ordered Mg₂.₈₁₂₅Cd₀.₁₈₇₅N₂ (R3) was studied in HSEsol, where its calculated Eg equals 2.4 eV.
Within band alignment (HSE06, as a correction to r²SCAN+rVV10), the (010) Cd₃SeTe₂ surface (Cc) is found to have a lowest carrier injection barrier from InP calculated with the HSE06 hybrid functional of -0.26 eV, a HSE06 hole injection barrier from InP at the lowest-energy surface of 0.30 eV and an E_CBM − E_CBM(InP) for the most stable facet in HSE06 of -0.26 eV.
Ca₇Cu₁₆LiO₃₂ (P1) was studied in r²SCAN+U, where its total magnetic moment per atom equals 0.0 μ_B/atom.
O₄Pb₂Ti (P4₂/mbc) was studied in r²SCAN+U, where its calculated Eg equals 2.1 eV.